Simulation summary

gas-phase dissociative ionization e⁻ + MoO(OMe)2 → MoO(OMe) + OCH3⁺ (rearranged) + 2 e⁻ by B2GP-PLYP-D3(BJ)//ωB97X-D3(BJ) (remark: not checked against measurements; a ground state's spin is unsure) => minimum energy thermochemically required for the reaction at 0 K 11.20 eV
appearance of I⁺ from gaseous SnBrI2 under electron impact (co-products: SnBrI + 2 e⁻) by r2SCAN-D4//ωB97X-D3(BJ) (remark: not checked against measurements) => minimum energy thermochemically required for the reaction at 0 K 11.49 eV
appearance of Cl⁺ from gaseous SiFClBrI under electron impact (co-products: SiFBrI + 2 e⁻) by r2SCAN-D4//ωB97X-D3(BJ) (remark: not checked against measurements) => minimum energy thermochemically required for the reaction at 0 K 17.51 eV
gas-phase dissociative ionization e⁻ + Sb(vinyl)3 → Sb(vinyl)2 + C2H3⁺ + 2 e⁻ by r2SCAN-D4//ωB97X-D3(BJ) (remark: not checked against measurements) => minimum energy thermochemically required for the reaction at 0 K 11.15 eV